{"formula": "gas-phase dissociation GeH2(OMe)2⁻ → GeH2(OMe) + OCH3⁻", "xc": "ωB97M-V//ωB97X-D3(BJ)", "remark": "not checked against measurements; the ion is at best metastable", "dissociation energy at 0 K [eV]": 1.94}
{"formula": "gaseous TaCl4(O2CH)", "case": "name: tetrachloro(formato)tantalum", "xc": "ωB97X-D3(BJ)", "shortest Ta-Cl distance (center to ligand) [Å]": 2.265, "longest Ta-Cl distance (center to ligand) [Å]": 2.313, "Ta-O distance (center to ligand) [Å]": 2.172, "smallest Cl-Ta-Cl angle [degrees]": 93, "largest Cl-Ta-Cl angle [degrees]": 169, "smallest Cl-Ta-O angle [degrees]": 85}
{"formula": "*CH3O → *HCHO + *H on the Ni/Si-terminated NiSi(111) facet", "xc": "harmonic transition-state theory on optB88-vdW//rev-vdW-DF2", "remark": "the same calculation in rev-vdW-DF2 missed its lab check on barriers", "log10 of the forward rate constant in s⁻¹ (200 °C)": -3.8, "log10 of the forward rate constant in s⁻¹ (300 °C)": -1.0, "log10 of the forward rate constant in s⁻¹ (400 °C)": 0.9, "log10 of the backward rate constant in s⁻¹ (300 °C, per site at unit coverages)": -1.7}
{"formula": "otherwise Cl-covered Si(001)-2×1", "case": "reaction SiH3CH3(g) → SiH3* + CH3* (dissociative adsorption) at the two atoms of one dimer (bare Si and bare Si), 2.36 nm² cell", "xc": "r²SCAN+rVV10", "remark": "its k-points omit Γ, so the gap may be too wide", "theoretical gap of the thin slab with its surface states (before the step) [eV]": 1.16, "theoretical gap of the thin slab with its surface states (at the transition state) [eV]": 1.35, "theoretical gap of the thin slab with its surface states (with the products adsorbed) [eV]": 1.84}